Calculated properties

formula  system  theory  Wiberg bond order (WBO) of the titanium–nitrogen bond to the leaving group  IAO net charge q(Ti) of the central atom [e]  IAO atomic charge on the departing N atom [e]  HOMO energy [eV]  LUMO energy (may be a diffuse state) [eV]
aqueous Ti(OOH)(OH)2-NHTi(OH)3  before any attack on the bond shown by the dash  ωB97M-V/SMD//B3LYP-D4  0.58  1.51  -0.94  -10.706  0.516